tBuCOOH adsorbed on α-cristobalite SiO2(101) with 4.9 single silanols per nm², associative (non-dissociative) adsorption at 0.61 nm⁻²
functional: ωB97M-V//r2SCAN+rVV10
remark: the same calculation in r2SCAN+rVV10 missed its lab check
Ead (negative values indicate attraction to the surface): -1.02 eV

H2 on beta-Si3N4 (0001) having 6.0 OH/nm² plus 6.0 NH/nm², associative (non-dissociative) adsorption at 0.67 nm⁻²
functional: ωB97M-V//r2SCAN+rVV10
remark: not checked against measurements; the surface is metastable, as it has a lower form
Ead (negative values indicate attraction to the surface): -0.08 eV

SiH2(NHtBu)2 adsorbed on bare monoclinic HfO2(-111), associative (non-dissociative) adsorption at 0.76 nm⁻²
functional: rev-vdW-DF2//r2SCAN+rVV10
remark: not checked against measurements; at best metastable, as a reacted form is lower in r2SCAN+rVV10
Ead (negative values indicate attraction to the surface): -2.01 eV

C2H2/α-Al2O3(0001) (clean surface), associative (non-dissociative) adsorption at 0.73 nm⁻²
functional: r2SCAN+rVV10 in VASP
Ead (negative values indicate attraction to the surface): -1.10 eV